PBEsol on HSE06 geometries predicts that hafnium-site aluminum paired with hafnium-site tantalum in monoclinic hafnium oxide [P2₁/c] (charge -1, spin 1/2, about C1 symmetry, nucleus: Hf with 7 O at 2.04 to 2.27 Å, 3.45 Å from the atom with the most spin) has a spin-up minus spin-down electron count in the atom's Voronoi cell of 0.015 electrons.